{"compound": "CoPt3", "space_group": "P4/nmm", "system": "same cell size and shape as CoMn3", "method": "DFT (PBEsol)", "mean density of states in a window of roughly ±0.2 eV centred on E_F [states/eV per atom]": 1.104, "spin polarization around the Fermi energy [%]": -7.38, "E_MAE (easy axis > 0) [meV/atom]": -0.001, "K_MCA (> 0 for an easy axis) [MJ/m³]": -0.011, "μ_orb of the most magnetic element [μB]": 0.010, "measured": "Co0.25Pt0.75 (alloy, disordered fcc, Fm-3m): magnetic anisotropy constant 0.25 MJ/m³ (perpendicular anisotropy energy, (111)-textured 200 Å-class film grown at 200 °C on Pt underlayer)"}
{"compound": "BaSr3SeTe3", "space_group": "Amm2", "system": "biaxially strained by +2% in the (010) plane", "method": "HSE06 hybrid DFT", "longest Ba bond length in the first coordination shell [angstrom]": 3.524, "ε_⊥ (normal to the (010) plane) [%]": -0.592}
{"compound": "LaErCu2Si2", "space_group": "P-3m1", "method": "r2SCAN meta-GGA", "mean density of states in a window of roughly ±0.2 eV centred on E_F [states/eV per atom]": 1.009, "spin polarization around the Fermi energy [%]": -72.56, "highest spin moment of any atom [μB]": 2.851}
{"compound": "YGa", "space_group": "Cmcm", "system": "+2% uniaxial deformation along [100], cell otherwise fixed", "method": "r2SCAN meta-GGA", "mean density of states in a window of roughly ±0.2 eV centred on E_F [states/eV per atom]": 0.728, "mean Fermi velocity ⟨v_F⟩ [10⁵ m/s]": 3.121, "strain-induced change in total energy [meV/atom]": 3.557, "uniaxial stress (tension positive) [GPa]": 2.317}
{"compound": "alpha-Ga4GeO8", "system": "uniaxial [010] strain of +3%", "method": "r2SCAN meta-GGA", "longest O bond length in the first coordination shell [angstrom]": 2.077, "average Poisson strain [%]": -1.042}
{"compound": "IrCu2Al4", "space_group": "Cmmm", "system": "at p = 4.5 GPa", "method": "AM05", "calculated band gap E_g [eV]": 0.00}
{"compound": "LiBiO2", "space_group": "P2_1/m", "method": "EV93", "average electron effective mass [mₑ]": 0.75}
{"compound": "Cr2Ir2C", "space_group": "R-3m", "method": "r2SCAN meta-GGA", "formation energy [eV/atom]": -0.06}
{"compound": "full-Heusler Co2FeIn", "method": "DFT (PBEsol)", "elastic constant C12 [GPa]": 159.1, "elastic constant C44 [GPa]": 99.34, "highest spin moment of any atom [μB]": 2.795, "Poisson's ratio from the Hill-averaged bulk and shear moduli": 0.336, "longitudinal sound speed in the polycrystalline material [km/s]": 5.419, "transverse elastic wave velocity in the polycrystal [km/s]": 2.695}
{"compound": "Ta4V3W", "space_group": "P4/mmm", "method": "PET-OMAD-S (machine-learned potential)", "elastic constant C44 [GPa]": 22.74, "Poisson's ratio from the Hill-averaged bulk and shear moduli": 0.422, "longitudinal sound speed in the polycrystalline material [km/s]": 3.978, "transverse elastic wave velocity in the polycrystal [km/s]": 1.463, "elastic Debye temperature θ_D [K]": 197.7}
{"compound": "In6GaP4As3", "space_group": "R3m", "method": "B1WC", "calculated lowest direct bandgap [eV]": 0.774}
{"compound": "Sn3SeTe2", "space_group": "P-3m1", "method": "vdW-DF-C09", "V/N [Å³ per atom]": 30.4}
{"compound": "LiTiZr2O6", "space_group": "I4/m", "method": "SevenNet-0 (machine-learned potential)", "lowest zone-center optical phonon frequency (negative if imaginary) [cm-1]": -287.2}
{"compound": "La2NiCuGe2", "space_group": "P-6m2", "method": "DFT (PBEsol)", "V/N [Å³ per atom]": 21.0}
{"compound": "TaNb4", "space_group": "C2/m", "method": "vdW-DF3-opt2", "mean density of states in a window of roughly ±0.2 eV centred on E_F [states/eV per atom]": 1.529}
{"compound": "CsRbMgI4", "space_group": "Cmcm", "method": "DFT (PBEsol)", "V/N [Å³ per atom]": 43.6}
{"compound": "CuGePS", "space_group": "R3m", "system": "shear strain of +3% between the [0001] and [1-100] directions", "method": "rMS-RPBEl", "calculated band gap E_g [eV]": 0.00}
{"compound": "MgCd3SeTe3", "space_group": "P3m1", "method": "DFT (PBEsol)", "transverse elastic wave velocity in the polycrystal [km/s]": 1.571, "elastic Debye temperature θ_D [K]": 165.0}
{"compound": "LiZrPdIn", "space_group": "P4/nmm", "method": "DFT (PBEsol)", "K_0 [GPa]": 88}
{"compound": "Ag2CdGeTe3S", "space_group": "Cm", "system": "Cm order with 67% unlike pairs", "method": "HSE06 hybrid DFT", "density [g/cc]": 5.679, "mean NN distance [angstrom]": 2.507}
{"compound": "RbReO4", "space_group": "I41/a", "system": "+1% biaxial strain in the (100) plane", "method": "r2SCAN meta-GGA", "lowest zone-center optical phonon frequency (negative if imaginary) [cm-1]": 43.69, "average high-frequency dielectric constant": 2.550, "mean long-wavelength refractive index": 1.597}
{"compound": "TiV2Cr", "space_group": "Immm", "method": "DFT-LDA", "mean density of states in a window of roughly ±0.2 eV centred on E_F [states/eV per atom]": 1.356, "mean Fermi velocity ⟨v_F⟩ [10⁵ m/s]": 2.911}
{"compound": "In2AlP3", "space_group": "C2/m", "system": "+1.5% biaxial strain in the (001) plane", "method": "HSE06 hybrid DFT", "mean density of states in a window of roughly ±0.2 eV centred on E_F [states/eV per atom]": 0.256}
{"compound": "4H-GeC", "system": "uniaxial [0001] strain of -4.5%", "method": "r2SCAN+D3(BJ)-ATM", "ε(0)": 10.3}
{"compound": "MgCu2-type ZrW2", "method": "PET-OMAD-S (machine-learned potential)", "longitudinal sound speed in the polycrystalline material [km/s]": 4.674, "transverse elastic wave velocity in the polycrystal [km/s]": 2.278, "elastic Debye temperature θ_D [K]": 289.9}
{"compound": "RhRu6", "space_group": "R-3m", "method": "r2SCAN+rVV10", "mean density of states in a window of roughly ±0.2 eV centred on E_F [states/eV per atom]": 1.025}
{"compound": "Na2InGaSe4", "space_group": "I-4", "method": "DFT (PBEsol)", "formation energy [eV/atom]": -0.80}
{"compound": "Ba3Au2Zn2P4", "space_group": "P-3m1", "method": "MACE-MPA-0 (machine-learned potential)", "V/N [Å³ per atom]": 24.6}
{"compound": "Cu2GeSeTe2", "space_group": "Cmc2_1", "method": "SevenNet-0 (machine-learned potential)", "V/N [Å³ per atom]": 25.8}
{"compound": "Fr2Pt2Br3Cl3", "space_group": "R-3m", "method": "r2SCAN meta-GGA", "density [g/cc]": 7.080, "mean NN distance [angstrom]": 2.794, "a-axis length [angstrom]": 7.323, "c [angstrom]": 17.91, "average of the 6 shortest interatomic distances from the Pt site [angstrom]": 2.588}
{"compound": "ZrMo2C2", "space_group": "Immm", "method": "HSE06 hybrid DFT", "formation energy [eV/atom]": -0.43}
{"compound": "SnGeS3", "space_group": "P21/c", "method": "rev-vdW-DF2", "harmonic mean of the directional hole effective masses [mₑ]": 0.795}